Simulation summary

Calculations on CrAsS4 in C2/m (started as C2/m (form 2)) with LDA (remark: doubtful: it includes the strain energy of another functional's geometry) yield an energy per atom referenced to form 1 in space group C2/m of -99.57 meV/atom.